SevenNet-l3i5 (machine-learned potential) run on Ni3CoGeSi3 (Pm) finished: formation energy = -0.46 eV/atom
DFT-PBEsol run on TiAl2SrO6 (P4/mmm) finished: formation energy = -2.75 eV/atom
DFT (LDA) run on AlCu2ScO4 (C2/m) finished: formation energy = -2.44 eV/atom
PBE+D3 run on Ag2IBr (Imm2) finished: formation energy = -0.45 eV/atom
DFT (r2SCAN) run on Y2La4O9 (R3) finished: formation energy = -3.71 eV/atom
DFT (r2SCAN) run on ScYLa2O6 (P3m1) finished: formation energy = -3.71 eV/atom
DFT-PBE run on AlLaO3 (I4/mcm) finished: formation energy = -3.32 eV/atom [observed: AlLaO3 (perovskite, R-3c): formation enthalpy -1801.6 kJ/mol (298 K)]
PET-OMAD-S (machine-learned potential) run on InGa3Al2N6 (P3m1) finished: formation energy = -0.75 eV/atom
DFT (r2SCAN) run on WZ InAs finished: formation energy = -0.39 eV/atom [observed: InAs (F-43m): formation enthalpy -58.6 kJ/mol, or -0.304 eV/atom (298 K)]
PW91 run on TiZrHf2N4 (Cmmm) (remark: doubtful: it includes the strain energy of another functional's geometry) finished: formation energy = -1.76 eV/atom
PBEsol+D3 run on Al3Ga2As4Sb (R3m) (remark: doubtful: it includes the strain energy of another functional's geometry) finished: formation energy = -0.31 eV/atom
DFT-PBE run on Al2TiHf3C2 (P-6m2) (remark: doubtful: it includes the strain energy of another functional's geometry) finished: formation energy = -0.70 eV/atom
WC run on PbKAs (P6_3/mmc) (remark: doubtful: it includes the strain energy of another functional's geometry) finished: formation energy = -0.21 eV/atom
DFT-PBEsol run on Co2P (Fm-3m) finished: formation energy = -0.66 eV/atom [observed: Co2P (Pnma): formation enthalpy -45 kcal/mol, or -0.65 eV/atom (298 K)]
PET-MAD-S 1.6+D3(BJ) (machine-learned potential) run on 1T-HfSe2 finished: formation energy = -1.55 eV/atom
SevenNet-0 (machine-learned potential) run on Ge2BiSb3Te8 (Cm) (remark: doubtful: it includes the strain energy of another functional's geometry) finished: formation energy = -0.04 eV/atom
SevenNet-0 (machine-learned potential) run on Nb4N (Pm-3m) finished: formation energy = -0.42 eV/atom
DFT-PBE run on Co8Ca3Sb4 (Fm-3m) finished: formation energy = -0.15 eV/atom
DFT-PBE run on Hg2MgCdSTe3 (Aem2) finished: formation energy = -0.42 eV/atom
DFT-PBEsol run on Zr2RuN3 (P-3m1) finished: formation energy = -1.23 eV/atom
DFT-PBEsol run on Ni2Gd (Fd-3m) finished: formation energy = -0.44 eV/atom
DFT-PBE run on Ge2Ga2O5 (P-3m1) (remark: doubtful: it includes the strain energy of another functional's geometry) finished: formation energy = -1.18 eV/atom
PET-OMAD-S (machine-learned potential) run on Cd7S6Se (R3m) finished: formation energy = -0.62 eV/atom
vdW-DF run on Ti2HfSrBa2O9 (Cmmm) finished: formation energy = -3.51 eV/atom